compound	symmetry	case	theory	remark	result
SrCuMnGe<sub>2</sub> (strontium copper manganese germanide)	I-4m2	+3% strain applied along the [001] axis	HSEsol	doubtful	E<sub>strain</sub> 5.046 meV per atom; σ<sub>uniaxial</sub> (tensile > 0) 2.767 GPa
CdZn3O4	R-3m	+2% biaxial strain in the (0001) plane, other dimensions held	SevenNet-0+D3(BJ) (machine-learned potential)	-	E<sub>strain</sub> 10.24 meV per atom; mean in-plane stress σ<sub>∥</sub> (positive = tensile) 7.365 GPa
Mo<sub>3</sub>WS<sub>4</sub>Te<sub>4</sub>	P-6m2	strained +0.75% in shear between [11-20] and [1-100]	BEEF-vdW	-	E<sub>strain</sub> -0.058 meV per atom; σ<sub>shear</sub> 0.135 GPa
Ti<sub>3</sub>SnO<sub>8</sub> (titanium tin oxide)	P2	uniaxial ε_[100] = +1.5%, ε<sub>⊥</sub> = 0	PET-OMat-S (machine-learned potential)	-	E<sub>strain</sub> 2.059 meV per atom; σ<sub>uniaxial</sub> (tensile > 0) 4.009 GPa
WRu4NiAl2	R-3m	+2.4% biaxial strain in the (10-10) plane, other dimensions held	DFT-r2SCAN	doubtful	E<sub>strain</sub> 27.29 meV per atom
CoNaCs<sub>2</sub>C<sub>6</sub>N<sub>6</sub>	Fm-3m	+1.2% equibiaxial strain in (001)	DFT-r2SCAN	-	E<sub>strain</sub> 0.817 meV per atom; mean in-plane stress σ<sub>∥</sub> (positive = tensile) 0.714 GPa
Ge6Si3C	R3m	-1.2% biaxial strain in the (0001) plane	PET-MAD-S 1.6 (machine-learned potential)	-	E<sub>strain</sub> 3.242 meV per atom; mean in-plane stress σ<sub>∥</sub> (positive = tensile) -2.266 GPa
tetragonal LuY4P5	I4/m, no. 87	ε_biax = +3% in the (001) plane	PET-OMat-S (machine-learned potential)	-	E<sub>strain</sub> 24.51 meV per atom; mean in-plane stress σ<sub>∥</sub> (positive = tensile) 5.397 GPa
Ga<sub>3</sub>In<sub>3</sub>PAs<sub>5</sub>	R3	uniaxial ε_[0001] = +1%, ε<sub>⊥</sub> = 0	vdW-DF2	-	E<sub>strain</sub> 0.775 meV per atom; σ<sub>uniaxial</sub> (tensile > 0) 0.918 GPa
Sr3MoO6	P21/c	-1% biaxial strain in the (100) plane	DFT-r2SCAN	-	E<sub>strain</sub> 1.535 meV per atom; mean in-plane stress σ<sub>∥</sub> (positive = tensile) -1.489 GPa
Al<sub>3</sub>Ga<sub>3</sub>N<sub>5</sub>P	Pmm2	-1.5% strain applied along the [010] axis	DFT-r2SCAN	-	E<sub>strain</sub> 2.116 meV per atom; σ<sub>uniaxial</sub> (tensile > 0) -3.648 GPa
2H-CuAlO2	P63/mmc	+4.5% shear strain between [1-100] and [0001]	PET-MAD-S 1.6 (machine-learned potential)	-	E<sub>strain</sub> 3.107 meV per atom; σ<sub>shear</sub> 2.203 GPa
tetragonal barium titanate	-	strained +3.6% in shear between [100] and [001]	LDA+U	doubtful	E<sub>strain</sub> 6.549 meV per atom; σ<sub>shear</sub> 4.687 GPa
X2-yttrium orthosilicate	-	-2% equibiaxial strain in (001)	DFT-r2SCAN	-	E<sub>strain</sub> 8.318 meV per atom; mean in-plane stress σ<sub>∥</sub> (positive = tensile) -4.728 GPa
AuZn<sub>5</sub> intermetallic	P2<sub>1</sub>/m	-1.5% equibiaxial strain in (010)	PET-OMat-S (machine-learned potential)	-	E<sub>strain</sub> 1.773 meV per atom; mean in-plane stress σ<sub>∥</sub> (positive = tensile) -1.199 GPa
Pb<sub>2</sub>SnTiO<sub>6</sub> (lead tin titanium oxide)	Fm-3m	+1.5% equibiaxial strain in (001)	SevenNet-l3i5 (machine-learned potential)	-	E<sub>strain</sub> 4.925 meV per atom; mean in-plane stress σ<sub>∥</sub> (positive = tensile) 3.864 GPa
VCo<sub>5</sub>Ga<sub>6</sub> intermetallic	Immm	+2% equibiaxial strain in (010)	DFT-PBEsol	doubtful	E<sub>strain</sub> 5.030 meV per atom
Sr4Li3AgTe4F4	I-42m	-2% uniaxial strain along [110]	DFT-PBEsol	-	E<sub>strain</sub> 1.957 meV per atom; σ<sub>uniaxial</sub> (tensile > 0) -1.458 GPa
PtCo4Ni3	Pmm2	-2% biaxial strain in the (010) plane	PET-OMat-S (machine-learned potential)	-	E<sub>strain</sub> 7.275 meV per atom; mean in-plane stress σ<sub>∥</sub> (positive = tensile) -5.224 GPa
Ag<sub>5</sub>Cu<sub>3</sub> intermetallic	Amm2	uniaxial ε_[010] = +1.6%, ε<sub>⊥</sub> = 0	DFT-PBEsol	doubtful	E<sub>strain</sub> 1.988 meV per atom
Ge<sub>3</sub>SSe<sub>3</sub>Te<sub>2</sub>	P3m1	-1.2% equibiaxial strain in (0001)	rev-vdW-DF2	doubtful	E<sub>strain</sub> 1.875 meV per atom
MgPb<sub>3</sub>Sn<sub>2</sub>S<sub>6</sub> (magnesium lead tin sulfide)	P3m1	-1.5% equibiaxial strain in (0001)	SevenNet-0 (machine-learned potential)	-	E<sub>strain</sub> 2.143 meV per atom; mean in-plane stress σ<sub>∥</sub> (positive = tensile) -0.924 GPa
SnZrSe<sub>2</sub>S<sub>2</sub>	P-4	+2.4% equibiaxial strain in (110)	SevenNet-0 (machine-learned potential)	-	E<sub>strain</sub> 2.046 meV per atom; mean in-plane stress σ<sub>∥</sub> (positive = tensile) 0.418 GPa
rhombohedral bismuth selenide	-	+1% strain applied along the [11-20] axis	r2SCAN+D3(BJ)	-	E<sub>strain</sub> 0.575 meV per atom; σ<sub>uniaxial</sub> (tensile > 0) 0.643 GPa